## HCN(ads) → CH(ads) + N(ads) on tetragonal MoSi2(112) (Si termination, Si precoverage 16.9 nm⁻²), 1.24 nm² cell
RPBE//rev-vdW-DF2 results
remark: the surface itself rearranges; the layer rearranges into a lower form than its reference; the layer has a lower arrangement that the search missed; the barrier may be too high, as the path starts above the reactants' lowest state; counts from the reactant's rearranged layer; the top may be too high, as its layer is in a higher form than the reactant's
activation barrier from the adsorbed reactant: 1.32 eV
reverse activation barrier from the separately adsorbed products: 1.48 eV

## initially bare α-Al2O3(0001), after replacing 2.9 O per nm² by 2 Br each, removal of one surface atom as AlBr3(g), 1.37 nm² cell
rev-vdW-DF2//r2SCAN+rVV10 results
remark: not checked against measurements; a rebuilt layer, which a real surface needn't reach; an upper bound
removal energy (at the easiest site found, with any ligands taken from the surface): 5.28 eV

## gaseous Ir(OH)⁻, quartet, anion of: hydroxoiridium
r2SCAN-D4//ωB97X-D3(BJ) results
remark: a ground state's spin is unsure
electronic energy of the doublet relative to the quartet: 0.11 eV

## a free-standing (100) film of 2 cation layers cut from cubic (Fm-3m) HfO2, bare, held to its symmetry
r2SCAN+rVV10 results
remark: not checked against measurements; keeps its phase only while its symmetry is held
mean bond length in cation layer 1 (counted from the surface, mean of both faces): 2.145 Å

## gas-phase reaction Zr(N(CH3)2)4 → Zr(N(CH3)2)3(CH3N) + CH3
ωB97M(2)//PBE0-D3(BJ) results
remark: not checked against measurements
reaction enthalpy at 298 K: 352.5 kJ/mol

## polar orthorhombic (Pca21) ZrO2 with Ti on 6.25% of the cation sites, (001) film at -2% biaxial strain, one quasi-random Zr30Ti2O64 cell, single domain, axis 1 the long one and 3 along the polarization as counted from fluorite
LDA results
remark: not checked against measurements
piezoelectric constant d33,f of a clamped film (along its normal): -2.89 pm/V

## INT2 for Si–O bond cleavage in Si(OH)F2-OSiH3 (SiO2 cluster model) by aqueous HF2⁻, 6 further explicit waters, etchant at 1 mol/L, associative path; at this point: adduct
ωB97M-V/SMD//B3LYP-D4 results
Si-O Wiberg bond order (bond to the leaving group): 0.49
intrinsic atomic orbital charge on the central Si: 1.94 e
intrinsic atomic orbital charge on the leaving O: -0.98 e

## thiophene adsorbed on Si(100)-(2×1), with one H on each dimer atom, coverage 0.85 per nm², intact
r2SCAN+rVV10 results
net Bader charge on the adsorbate: 0.01 e
vacuum level shift on adsorption: -0.13 eV

## gas-phase dissociation MoCp(CO)2(NO)⁻ → Mo(CO)2(NO)⁻ + Cp
ωB97M-V//ωB97X-D3(BJ) results
remark: not checked against measurements
dissociation energy at 0 K: 4.39 eV

## an isolated pair of neutral Rh and Ag atoms, lowest electronic state found, relative to the separate atoms
scalar-relativistic ωB97M-V results
remark: not checked against measurements
interaction energy (1.4 Å apart): 37.54 eV
interaction energy (1.5 Å apart): 23.89 eV
interaction energy (1.6 Å apart): 15.07 eV
interaction energy (1.8 Å apart): 5.559 eV
interaction energy (2 Å apart): 1.115 eV
interaction energy (2.2 Å apart): -0.867 eV

## Ru(CH2CHCH2)2* + O* → Ru(CH2CHCH2)(CH2CHCH)* + OH* on Ru(0001)
r2SCAN+rVV10//rev-vdW-DF2 results
remark: this method puts whole depositions too far uphill
reaction energy (each species adsorbed separately): 0.22 eV

## gas-phase ion-pair dissociation e⁻ + HfCl2(OH) → HfCl(OH)⁺ + Cl⁻ + e⁻
r2SCAN-D4//ωB97X-D3(BJ) results
remark: not checked against measurements
thermochemical threshold energy at 0 K: 8.70 eV